Computed values

We ran rev-vdW-DF2 on SiHI adsorbed on Si-terminated hexagonal MoSi2(10-11) (remark: the surface itself rearranges; some starts fell apart, so it may be short-lived) and found that its shortest bond from adsorbate Si to surface Si is 2.37 Å, its nearest-neighbour Si_ads–Mo_surf distance is 2.50 Å, its nearest-neighbour I_ads–Si_surf distance is 2.85 Å, its Si-H bond length of the adsorbed species is 1.50 Å and its Si-I bond length of the adsorbed species is 2.66 Å.
When substitutional H (H_{C}) in C [Fd-3m, No. 227] (charge +1, H relaxed off the site, no free-carrier scattering, 1e20 defects/cm³) is calculated with PBEsol (partly with r2SCAN force constants) + T-matrix and Boltzmann transport (remark: the same calculation in r2SCAN missed its lab check on dopants that give free carriers; from a small supercell, whose images affect the defect strongly), the lattice thermal conductivity (T = 300 K, boundary mean free path Λb = 20 nm) is 61.6 W/m-K, the lattice thermal conductivity (T = 300 K, boundary mean free path Λb = 100 nm) is 158 W/m-K and the lattice thermal conductivity (T = 300 K, boundary mean free path Λb = 1000 nm) is 326 W/m-K.
We ran r2SCAN+rVV10//rev-vdW-DF2 on the elementary step CH2CHCCH* + * → CHCHCCH* + H* on Cu(111) (remark: not checked against measurements) and found that its ΔE of reaction with adsorbates at infinite separation is 0.33 eV.
When an O atom (bonded to 1 In, 1 Ga and 1 Zn; 2.78 Å from the defect) at interstitial H (charge -1; as a hydroxyl; nearest metals Zn at 2.3 Å, Ga at 2.3 Å, Zn at 2.6 Å, Zn at 2.7 Å and In at 2.7 Å) in amorphous InGaZnO_x (In/Ga/Zn molar ratio 4/2/3) is calculated with LAK on r2SCAN geometries (remark: such values missed their lab check; a learned potential made the glass; metals trap two of the electrons, and in HSE06 such forms are almost never as stable as charge +1), the ¹⁷O C_Q is 4.48 MHz.
When the reaction Si-N + H2 → Si-H + H-N of one molecule with one Si-N bond in a-Si3N4 (at one 1.66 Å bond picked for a low transition state and for a low product, with the attacked Si bonded to 4 N, and the leaving N to 2 Si at an angle of 113° to the bond) is calculated with rev-vdW-DF2 on r2SCAN+rVV10 geometries (remark: not checked against measurements; a learned potential made the glass), the energy of the molecular precursor state relative to the gas-phase molecule plus the empty glass is 1.60 eV.
We ran LAK on r2SCAN geometries on a Ga atom (bonded to 4 O; 2.44 Å from the defect) at interstitial H (charge -1; as a hydroxyl; nearest metals Ga at 2.4 Å, In at 2.4 Å, Ga at 2.4 Å, In at 2.7 Å and Ga at 2.7 Å) in amorphous indium gallium oxide with an atomic In:Ga ratio of 2:1 (remark: such values missed their lab check; a learned potential made the glass; the structure isn't a minimum in HSE06; metals trap two of the electrons, and in HSE06 such forms are almost never as stable as charge +1) and found that its nuclear quadrupole coupling constant C_Q of ⁷¹Ga is 29.4 MHz.
When Cd on Si's site in alpha-quartz SiO2 [P3221] is calculated with r²SCAN (remark: this charge state isn't settled), the nearest-neighbour distance dNN of Cd (neighbour: O), charge +3 is 2.10 Å, the off-center displacement of Cd (charge state +3) is 2.25 Å, the nearest-neighbour distance dNN of Cd (neighbour: O), charge +2 is 2.04 Å, the off-center displacement of Cd (charge state +2) is 2.10 Å, the nearest-neighbour distance dNN of Cd (neighbour: O), charge 0 is 2.00 Å and the off-center displacement of Cd (charge state 0) is 0.56 Å.
We ran rev-vdW-DF2 on the band of the bend of SiH bonded to C and two Si (mixed with the skeletal bend at C bonded to four Si; C-Si stretch of SiH2 bonded to C and Si; the highest in wavenumber of 3 such; one mode per cell) at the reacting site after the step Si2H6(g) → Si2H5* + H* (at the two atoms of one dimer (bare Si and bare C)) on clean Si(001)-2×1 (2.4 nm² cell) (remark: not checked against measurements; the product may have lower forms) and found that its out-of-plane IR intensity per cell is 2.2 km/mol.
When MoHCp(CO)3 adsorbed on Mo(110) is calculated with RPBE//rev-vdW-DF2 (remark: the same calculation in rev-vdW-DF2 missed its lab check on binding energies; some starts fell apart, so it may be short-lived), the harmonic Gibbs free energy of adsorption at 10 Pa and 200 °C is -1.33 eV, the harmonic Gibbs free energy of adsorption at 10 Pa and 300 °C is -0.99 eV and the harmonic Gibbs free energy of adsorption at 10 Pa and 400 °C is -0.65 eV.
When CsCl-type RuSi is calculated with r2SCAN+SOC (remark: not checked against measurements), the EPC constant λ is 0.149, the electron–phonon transport coupling parameter is 0.148 and the logarithmic average phonon frequency ω_log is 19.6 meV.
When an O atom (bonded to 1 Ga and 2 Zn; 2.99 Å from the defect) at an O vacancy holding one H (charge -1; as H on metal; the missing O was bonded to 1 Ga and 3 Zn; nearest metals Zn at 1.5 Å, Zn at 1.6 Å, Zn at 1.8 Å, Zn at 2.0 Å and Zn at 3.3 Å) in amorphous Ga-Zn oxide (Ga:Zn = 1:2) is calculated with r²SCAN (remark: such values missed their lab check; a learned potential made the glass; metals trap two of the electrons, and in HSE06 such forms are almost never as stable as charge +1; the sign means little, as η is near 1), the ¹⁷O C_Q is -3.93 MHz and the electric field gradient asymmetry parameter is 0.94.
We ran r2SCAN+rVV10 on a free-standing (110) film of 5 cation layers cut from polar orthorhombic (Pmn21) HfO2 (indexed on a 3.4 × 5.1 × 3.8 Å cell, at -3% biaxial strain, bare) (remark: not checked against measurements; the k-mesh can miss a band edge) and found that its electron affinity E_vac − EC (bulk EC, avg. of both faces) is 2.80 eV.
We ran RPBE-D3//r2SCAN+rVV10 on EtCOOH adsorbed on bare α-MoO3(010) (coverage 0.77 per nm², intact) and found that its Ead (negative values indicate attraction to the surface) is -0.38 eV.
When a supported W_2 cluster on bare AlN(10-10) (lowest form found, unreacted with the surface) is calculated with r2SCAN+rVV10 (remark: this method missed its lab check), the energy per atom to break the cluster up completely into isolated adatoms on the surface is 1.46 eV, the detachment energy of one atom to an isolated adatom is 2.92 eV, the energy per atom above the bulk-metal reference is 3.61 eV and the cluster binding energy per atom with respect to atoms in vacuum (> 0 if bound) is 4.74 eV.
We ran r2SCAN + Boltzmann transport with a constant mean free path on antiperovskite Ca3TlN (r2SCAN structure) (remark: this method missed its lab check; the mean Hall coefficient's sign depends on the scattering that is assumed; the bands' parts of the mean Hall coefficient nearly cancel, so unequal scattering could change even its sign) and found that its 295 K ordinary Hall coeff. (low field, − for electrons, + for holes) is -0.337 ×10⁻¹⁰ m³/C.
When the splitting of surface-bound AlCl into adsorbed aluminum and chlorine atoms on Ir(111) is calculated with r2SCAN+rVV10//rev-vdW-DF2 (remark: this method puts whole depositions too far uphill), the ΔE of reaction with adsorbates at infinite separation is 0.99 eV.